| Compound | System | Theory | Remark | Result |
|---|---|---|---|---|
| α-quartz SiO2(0001) with 9.7 geminal silanols per nm² | C atom (in C12H33N4Zr; bonded to 3 H and C; C-C 1.52 Å; one of 3 alike) of reacted Zr(NEtMe)4 (turned into C12H33N4Zr (with H from the slab, on O)), coverage 0.70 per nm² | PBEsol ΔSCF on r2SCAN+rVV10 geometries | not checked against measurements; other products may be lower | C 1s XPS binding-energy shift relative to C bonded to 3 H and C in gaseous tetrakis(ethylmethylamido)zirconium (TEMAZ) -0.08 eV |
| clean (0001) face of Al2O3 in the alpha phase | C atom (in C8H24N4Ta; bonded to 3 H and N; one of 8 alike) of reacted Ta(NMe2)5 (split into C8H24N4Ta (on Al and O) and C2H6N (on Al)), coverage 0.73 × 10¹⁴ cm⁻² | PBEsol ΔSCF on r2SCAN+rVV10 geometries | not checked against measurements; other products may be lower | C 1s BE shift, ref. C bonded to 3 H and N in gaseous Ta(NMe2)5 0.22 eV |
| H/Ru(0001) (1 ML, fcc hollow) | C atom (bonded to 3 H and Al) of intact adsorbed AlMeCl2, coverage 0.99 × 10¹⁴ cm⁻² | PBEsol ΔSCF on r2SCAN+rVV10 geometries | not checked against measurements | core-level C 1s binding-energy shift (relative to C bonded to 3 H and Al in gaseous AlMeCl2, after adding the adsorbate-free surface's work function) -2.79 eV |
| clean (0001) surface of β-Si3N4 | C atom (in C6H18N3Si; bonded to 3 H and N; C-N 1.50 Å; one of 4 alike) of reacted SiH(NMe2)3 (split into C6H18N3Si (on N and Si) and H (on N)), coverage 0.67 × 10¹⁴ cm⁻² | HSE06 ΔSCF on r2SCAN+rVV10 geometries | not checked against measurements; the surface is metastable, as it has a lower form; other products may be lower | C 1s binding energy shift with respect to C bound to 3 H and one N in gaseous tris(dimethylamino)silane 0.12 eV |
| structurally distorted (100)-oriented cubic TaN with a bare surface | C atom (bonded to 3 H and Pt; C-Pt 2.03 Å) of intact adsorbed Pt(MeCp)Me3, coverage 0.65 × 10¹⁴ cm⁻² | PBEsol ΔSCF on r2SCAN+rVV10 geometries | not checked against measurements; the thin slab distorts; the surface is metastable, as it has a lower form; partly dissociated, with a bond stretched by over 18%; the slab is probably too thin, so it may be 0.4 eV off | C 1s BE shift (adsorbate-free surface WF added, ref. C bonded to 3 H and Pt in MeCpPtMe3 gas) -1.35 eV |
| nitrided SiO2 layer on the basal faces of 4H-SiC | C atom (bonded to 1 H at 1.09 Å and 3 Si at 1.84 to 1.95 Å; bonded to the added H; 0.8 Å into the 4H-SiC from the interface at the C face (000-1) of 4H-SiC) at interstitial H (charge -1; 0.2 Å into the amorphous SiO2 from the interface at the C face (000-1) of 4H-SiC) in a stack | r2SCAN ΔSCF on HSE06 geometries | atoms' shifts narrowly missed their lab check; one small model of the interface; atoms move off their sites | C 1s binding energy shift with respect to the same atom without the defect -2.46 eV |
| half-monolayer (2×1) phase of O in triply coordinated sites on W(110) | C atom (in CO; bonded to O, and to 3 W of the surface) of reacted Mo(CO)6 (split into C5MoO5 (on O) and CO (on W)), coverage 0.88 × 10¹⁴ cm⁻² | r2SCAN ΔSCF on r2SCAN+rVV10 geometries | not checked against measurements; other products may be lower | C 1s core-level shift (work function of the adsorbate-free surface added) with respect to C bound to O and Mo in gaseous molybdenum hexacarbonyl -3.17 eV; initial-state part of the C 1s shift (relative to C bonded to O and Mo in gaseous hexacarbonylmolybdenum, after adding the adsorbate-free surface's work function) -0.08 eV; final-state (screening) part of the C 1s shift (relative to C bonded to O and Mo in gaseous hexacarbonylmolybdenum, after adding the adsorbate-free surface's work function) -3.09 eV |
| hydroxyl-covered monoclinic ZrO2(-111) with a bridging OH density of 4.5 × 10¹⁴ cm⁻² | C atom (bonded to 3 H and C; one of 4 alike) of intact adsorbed SiH3(NiPr2), coverage 0.75 × 10¹⁴ cm⁻² | HSE06 ΔSCF on r2SCAN+rVV10 geometries | not checked against measurements; a bond of the surface opens | C 1s binding energy shift relative to C bonded to 3 H and C in gas-phase SiH3(NiPr2) -1.29 eV |